Calculated properties

We ran r²SCAN+rVV10 shifted to the HSE06 gap on monoclinic C16H10ClN3O2Zn [P21/m] and found that its RI (long-wavelength limit) is 1.91, its optical permittivity ε_opt is 3.65, its index of refraction n for 589 nm light is 1.99, its optical birefringence (λ → ∞) is 0.526, its optical anisotropy Δn (589 nm) is 0.628 and its constringence is 14.